Calculated properties

Formula & Case & Theory & Remark & log10 of the net turnover frequency in s⁻¹ at 150 °C, neglecting competing reactions & log10 of the net turnover frequency in s⁻¹ at 250 °C, neglecting competing reactions & log10 of the net turnover frequency in s⁻¹ at 350 °C, neglecting competing reactions \\
\hline
amorphous HfO2 with 6.7 OH per nm² & reaction O-H* + HfCl4 → O-HfCl3* + HCl at a full inhibitor layer of CF3C2H4SH (bound by CF3C2H4SH + OH* → C3H4SF3* + H2O; 3.3 per nm²), less one molecule per cell,, 1.19 nm² cell, gas at 10 Pa & transition-state theory on r2SCAN+rVV10 & not checked against measurements; one patch of a glass that a learned potential made; with estimated vibrations & 2.5 & 4.0 & 4.1 \\